Calculated properties

[LDA] Sc₄AlGaN₆ (space group C2/m) (remark: doubtful: it includes the strain energy of another functional's geometry): formation energy per atom = -1.88 eV atom⁻¹
[SCAN] Ta₂ZrCN₂ (space group Cm) (remark: doubtful: it includes the strain energy of another functional's geometry): formation energy per atom = -1.04 eV atom⁻¹
[MACE-MPA-0 (machine-learned potential)] CaNb₂O₆ (calcium metaniobate) (space group R3): formation energy per atom = -2.83 eV atom⁻¹; vs experiment: CaNb2O6 (Pbcn): formation enthalpy = -2675.2 kJ/mol, or -3.0807 eV/atom (298 K)
[PBEsol] MnS₂ (manganese disulfide) (space group Pa-3): formation energy per atom = -0.60 eV atom⁻¹; vs experiment: MnS2 (hauerite, Pa-3): formation enthalpy = -223.8 kJ/mol (298 K)
[SevenNet-0 (machine-learned potential)] GeSSe (space group Pc) (remark: doubtful: it relaxed to a cell whose proportions differ from the given one's by over 8%): formation energy per atom = -0.30 eV atom⁻¹
[PET-OMat-S (machine-learned potential)] PbHgSeTe (space group R3m): formation energy per atom = -0.23 eV atom⁻¹
[PBE] CoPt₂Al₂ (space group Imm2): formation energy per atom = -0.49 eV atom⁻¹
[TPSS] PdAgSn8 (space group C222) (remark: doubtful: it includes the strain energy of another functional's geometry): formation energy per atom = -0.16 eV atom⁻¹
[SevenNet-l3i5 (machine-learned potential)] cotunnite-type thoria: formation energy per atom = -3.74 eV atom⁻¹; vs experiment: ThO2 (Fm-3m): formation enthalpy = -292.6 kcal/mol, or -4.229 eV/atom (298 K)
[PBEsol] Hf2Zr4CS5 (space group P3m1): formation energy per atom = -1.41 eV atom⁻¹
[PBE] Ta₂Nb₂ZrWN₆ (space group P-6): formation energy per atom = -1.10 eV atom⁻¹
[PET-OMAD-S (machine-learned potential)] Sn₂CGe (space group P-4m2): formation energy per atom = 0.59 eV atom⁻¹
[r²SCAN] SrZnOTe (space group Cmcm) (remark: doubtful: it includes the strain energy of another functional's geometry): formation energy per atom = -1.56 eV atom⁻¹
[PBE] NbAu₇ (space group Im-3m): formation energy per atom = 0.18 eV atom⁻¹
[PBEsol] L12 PdCo₃: formation energy per atom = 0.08 eV atom⁻¹
[SevenNet-l3i5 (machine-learned potential)] SnIn2Se2Te2 (space group R3m) (remark: doubtful: it includes the strain energy of another functional's geometry): formation energy per atom = -0.34 eV atom⁻¹
[r²SCAN+rVV10] AlBN2 (space group P-6m2) (remark: doubtful: it includes the strain energy of another functional's geometry): formation energy per atom = -0.60 eV atom⁻¹
[LDA] Au₂Cu₂InAg (space group I4mm) (remark: doubtful: it includes the strain energy of another functional's geometry): formation energy per atom = 0.02 eV atom⁻¹
[r²SCAN+D3(BJ)] BaMgBi2Sb2 (space group Cm) (remark: doubtful: it includes the strain energy of another functional's geometry): formation energy per atom = -0.34 eV atom⁻¹
[r²SCAN] SiSn (space group Cm): formation energy per atom = 0.15 eV atom⁻¹
[r²SCAN] La2FeAlO6 (space group C2/m) (remark: doubtful: it includes the strain energy of another functional's geometry): formation energy per atom = -3.23 eV atom⁻¹
[SevenNet-0 (machine-learned potential)] 2H-silicon carbide (space group P6₃mc): formation energy per atom = -0.28 eV atom⁻¹; vs experiment: SiC (3C, F-43m): formation enthalpy = -62.7 kJ/mol (298 K)
[SevenNet-0 (machine-learned potential)] Al4Sb3P (space group Amm2), Ima2 order: formation energy per atom = -0.24 eV atom⁻¹
[PW91] Li2Ag4PtNi (space group R-3m) (remark: doubtful: it includes the strain energy of another functional's geometry): formation energy per atom = -0.11 eV atom⁻¹